Q: What does r2SCAN on HSE06 geometries give for a tungsten dopant on a hafnium site in o-hafnium dioxide (Pca2_1, No. 29) (charge 0, spin 1, about C1 symmetry, nucleus: Hf with 7 O at 2.03 to 2.27 Å, 3.39 Å from the atom with the most spin) (remark: hardly checked against measurements for such a metal; the electron may be partly the host's own; the isotropic part lacks core polarization)?
A: The isotropic hyperfine coupling constant of ¹⁷⁷Hf is 6.00 MHz and the ¹⁷⁷Hf dipolar HFC A_dip (A∥ = A_iso + 2A_dip) is 0.23 MHz.